According to r²SCAN+rVV10, wz-AlN with a cation-site Y concentration of 8.33% ((0001) film at -1% biaxial strain, one quasi-random Al44Y4N48 cell, uniform polarization reversal through the layered hexagonal structure) has a half the switched polarization along c of 132.0 μC cm⁻², an average relative displacement of anions and cations on polarization reversal of 1.200 Å and an anion effective charge Z_eff averaged over its displacement of -2.95 e.